Calculated properties

CsLaCdTe3 in Cmcm | r²SCAN | heat of formation -1.39 eV atom⁻¹